With r2SCAN+rVV10 on rescaled r2SCAN geometries, we obtain for one S atom captured by the Ni monovacancy in Al₃Ni₂ (P3̄m1) (sulfur with 7 Al in its first coordination shell) (remark: not checked against measurements; the lowest interstitial has a host atom off its site, which may take a high barrier to reach; in the undisturbed crystal it would dissolve less, bind to vacancies more strongly and perhaps move faster) a binding energy of interstitial sulfur to the vacancy excluding ZPE (positive for attraction) of 1.39 eV and a S–vacancy binding energy (relative to interstitial S, positive for attraction, with r2SCAN ZPE correction) of 1.39 eV.